[optB88-vdW] (001) IrIn₂O₆ surface (space group No. 58), 8.7 Å film: vacuum work function = 5.25 eV
[HSE06 hybrid DFT] La₃CdAlS₇ (space group No. 173), neutral S self-interstitial, 24-atom cell: computed widest band gap in the vicinity of the Fermi level = 2.576 eV, computed energy separation between the highest filled and lowest empty states = 2.576 eV